Computed values

| formula | space group | case | functional | remark | smallest-magnitude principal value of the ²⁹Si hyperfine tensor [MHz] | median-magnitude eigenvalue of A(²⁹Si) [MHz] | ²⁹Si A-tensor eigenvalue of greatest magnitude [MHz] |
|---|---|---|---|---|---|---|---|
| 4H-SiC | - | complex of P substituting for Si and vanadium substituting for Si, 4H polytype, charge 0, spin 1, on the quasi-cubic site of Si and the quasi-cubic site of Si, about C1 symmetry, nucleus: Si with 4 C at 1.85 to 1.90 Å, 3.04 Å from the atom with the most spin | HSE | the isotropic part lacks core polarization | -14.7 | -15.1 | -17.5 |
| diamond cubic Si | Fd-3m | S on Si's site next to interstitial N, charge 0, spin 1/2, about Cs symmetry, nucleus: Si with 4 Si at 2.36 to 2.37 Å, 5.91 Å from the atom with the most spin, mean of 2 alike | HSE | the cell is far too small for this state; the isotropic part lacks core polarization | -19.8 | -20.3 | -21.8 |